Simulation summary

* Zn2OS (I-42d, tetragonal), vanadium dopant on a Zn site: r²SCAN with HSE06 band edges number of unpaired electrons (q = +3) 0.00, number of unpaired electrons (q = +2) 1, number of unpaired electrons (q = +1) 2, number of unpaired electrons (q = 0) 3
* MoO3 (Pna2_1, orthorhombic), Cl dopant on an O site, at (0.2, 0.29, 0.46) on Wyckoff site 4a, growth optimized to form this defect: r²SCAN with HSE06 band edges (remark: further charges may be stable) formation energy E_f of the defect with charge +1 for a Fermi level at the top of the valence band -0.81 eV
* MgZnSeS (R3m, rhombohedral), F dopant on a S site: r²SCAN with HSE06 band edges (remark: further charges may be stable) photoluminescence linewidth at 300 K for recombination of a valence-band hole with the defect in charge state -1 0.55 eV
* Li2AgPb (F-43m), (100) surface, ending in half a plane of LiAg over LiPb: r2SCAN isotropic part of the surface stress tensor (positive for tension) 0.6 N/m
* MnTiS4 (P2/m, monoclinic), (001) surface, terminated by 2 S over MnTi: r²SCAN+rVV10 outward relaxation of surface S atoms relative to the slab center 0.00 Å
* Cs3B6H12Se4Br (P6_3mc, hexagonal), Se vacancy: HSE06 (remark: further charges may be stable) (+/0) level relative to the valence band maximum 0.28 eV, (+/0) level's depth below the conduction band minimum 5.34 eV
* SiSeS (C2/m, monoclinic), F dopant on a Se site: r²SCAN+rVV10 with HSE06 band edges zero-phonon transition energy for electron capture by the q = +1 defect 1.60 eV, relaxation energy for electron capture in charge state +1 0.83 eV, average phonon energy for electron capture in charge state +1 22 meV, lower-bound estimate of the Huang–Rhys parameter S for electron trapping in charge state +1 37.6, classical barrier for nonradiative electron capture in the +1 charge state 0.18 eV, peak photon energy emitted if electron capture by the +1 charge state is radiative 0.77 eV
* Ag2GaAlSe4 (I-4, tetragonal), Ga-on-Ag antisite defect, at (0, 0, 0) on Wyckoff site 2a, growth optimized to form this defect: r²SCAN+rVV10 with HSE06 band edges (remark: further charges may be stable) formation energy E_f of the defect with charge +2 for a Fermi level at the top of the valence band -0.52 eV, formation energy E_f of the defect with charge +1 for a Fermi level at the top of the valence band 0.49 eV, formation energy E_f of the defect with charge 0 for a Fermi level at the top of the valence band 1.59 eV
* β-HgS (F-43m, cubic), (211) surface, terminated by HgS over HgS: r²SCAN+rVV10 average surface energy of the two slab faces 0.35 J m⁻², half the trace of the mean surface stress tensor (tensile positive) 0.3 N/m
* 2H-WSe2, P dopant on a Se site adjacent to a W vacancy: r2SCAN (remark: P_Se–v_W(+1) can rearrange into a lower defect; P_Se–v_W(0) can rearrange into a lower defect; P_Se–v_W can rearrange into a lower defect) (+/0) level relative to the valence band maximum -0.11 eV
* Mg6TiO8 (Fm-3m, cubic), Li dopant on a Mg site, defect formation energy minimized over growth conditions: r²SCAN with HSE06 band edges (remark: further charges may be stable) formation energy ΔEf with the Fermi level at the center of the bandgap 0.12 eV
* Y2BiWO8 (Cmmm), (001) surface, ending in half a plane of BiO2 over Y: r2SCAN outward relaxation of surface Bi atoms relative to the slab center 0.25 Å
* wolframite-type MgWO4 (P2/c, monoclinic), Mg-on-W antisite defect: DD-RSH-CAM (2−/4−) level relative to the valence band maximum 4.78 eV, (2−/4−) level's depth below the conduction band minimum 1.38 eV
* Ag3AuSe2 (I4_132, cubic), H interstitial: DD-RSH-CAM (+/0) level relative to the valence band maximum 0.94 eV, (+/0) level's depth below the conduction band minimum 0.00 eV
* β-Ga2O3, S dopant on an O site adjacent to the Li interstitial: r2SCAN (remark: S_O–Li_i(+5) may not be converged) metastable (5+/4+) level relative to the valence band maximum 0.32 eV
* NaInO2 (R-3m, rhombohedral), (0001) surface, terminated by a half-occupied layer of Na over O, from the bulk band edges: HSE06 E_vac − E_CBM -0.35 eV
* La2MgIn8 (P4/mmm, tetragonal), (113) surface, terminated by 2 In over LaIn: r2SCAN outward relaxation of surface In atoms relative to the slab center 0.07 Å
* BaCrP2O7 (P-1, triclinic), (010) surface, terminated by 2 O over Cr, from the bulk band edges: r²SCAN+U E_vac − E_CBM 2.02 eV
* FeNbF6 (P-1, triclinic): r²SCAN+U net magnetization 0.38 μB/atom
* Cu3Sn (Cmcm), (130) surface, ending in half a plane of Sn over half a plane of Cu, Cu, Cu, 2 Cu and 2 Sn and, on the other side, ending in half a plane of Cu over half a plane of Sn, Cu, Cu, CuSn, 2 Cu, Cu, Cu, 2 Cu, 2 Sn, 2 Cu, Cu, Cu, 2 Cu, CuSn, Cu, Cu, 2 Sn, 2 Cu and Cu: r2SCAN average surface energy of the two slab faces 1.02 J m⁻², half the trace of the mean surface stress tensor (tensile positive) 1.7 N/m
* ScAlTeO6 (P-31c, trigonal), Mg dopant on a Sc site, defect formation energy minimized over growth conditions: r²SCAN with HSE06 band edges (remark: further charges may be stable) formation energy ΔEf with the Fermi level at the center of the bandgap 0.37 eV
* C40 VSi2 (P6_422, hexagonal), (10-10) surface, terminated by a half-occupied layer of V over 2 Si: r2SCAN isotropic part of the surface stress tensor (positive for tension) 1.3 N/m
* AlSbP (P content 10.9%) (F-43m, cubic), statistically disordered mixed crystal: r²SCAN+rVV10 V/N 28.1 Å^3/atom
* C6H3Cl2OTl (P21/c), S on O's site, in equilibrium with the phases into which the crystal would decompose: r²SCAN+rVV10 with HSE06 band edges (remark: Its formation energy is below zero at every Fermi level, so either the crystal takes up this defect in bulk, or a competing phase that would limit it isn't listed) formation energy ΔEf with the Fermi level at the center of the bandgap -0.23 eV